{"formula": "activated complex in the gas-phase protolytic reaction between Ga(CH3)(NH2)2 and NH3 that yields Ga(NH2)3 and CH4", "case": "singlet path", "xc": "ωB97X-D3(BJ)", "length of the developing hydrogen–carbon bond [Å]": 1.43, "Mayer bond order (MBO) of the H–C bond being formed": 0.46}